First-principles data

formula & space group & case & theory & result \\
\hline
LaNi$_{2}$P$_{2}$ & I4/mmm, #139 & (001) biaxial strain, ε$_{∥}$ = +2%, ε$_{⊥}$ = 0 & DFT-LDA & average DOS within approximately ±0.2 eV of the Fermi level 0.374 states/eV per atom; strain energy per atom 13.24 meV/atom; mean in-plane stress σ$_{∥}$ (positive = tensile) 6.724 GPa \\
SrCaPtAu & C2, #5 & - & AM05 & average DOS within approximately ±0.4 eV of the Fermi level 0.371 states/eV per atom \\
SrLiBi & P6$_{3}$/mmc, #194 & - & SCAN & heat of formation -0.92 eV/atom \\
sodium azide (NaN$_{3}$) & I4/mcm, #140 & - & r2SCAN meta-GGA & direction-averaged hole mass m$_{h}$ (harmonic mean) 1.500 m_0 \\
Ta$_{4}$W & R$\bar{3}$m, #166 & - & HSE06 hybrid DFT & calculated electronic band gap 0.00 eV \\
V$_{2}$TaMoSi$_{4}$ & Pmm2, #25 & - & HSE06 hybrid DFT & average DOS within approximately ±0.2 eV of the Fermi level 0.401 states/eV per atom \\
Ti$_{3}$Rh$_{2}$Pd & P4/mmm, #123 & - & HSE06 hybrid DFT & calculated electronic band gap 0.00 eV \\
MnIrPtAu & Pmmm, #47 & with the lattice vectors of TiIrPtAu & DFT (PBEsol) & average DOS within approximately ±0.2 eV of the Fermi level 1.010 states/eV per atom; Fermi-surface average of v$_{F}$ 3.200 10⁵ m/s; spin polarization near the Fermi level 35.05 %; highest spin moment of any atom 3.658 μB \\
BaNiGa & P-6m2 & - & r2SCAN meta-GGA & heat of formation -0.23 eV/atom \\
PdRuGe & P6$_{3}$/mmc, #194 & - & optB88-vdW & heat of formation -0.05 eV/atom \\
zirconium diphosphide (ZrP$_{2}$) & P6/mmm, #191 & with the lattice vectors of ZrGa$_{2}$ & rMS-RPBEl & average DOS within approximately ±0.2 eV of the Fermi level 0.524 states/eV per atom; Fermi-surface average of v$_{F}$ 7.689 10⁵ m/s \\
TiCuAl & P4/nmm, #129 & - & DFT (PBEsol) & cell volume per atom 14.2 Å^3/atom \\